Task: estimate the r2SCAN+DMFT at 600 K with a fixed double counting, paramagnetic result for L21 Co<sub>2</sub>NbAl (double counting: fixed, kelvin: 600).
Answer: DMFT-calculated electronic gap of the paramagnet 0.0 eV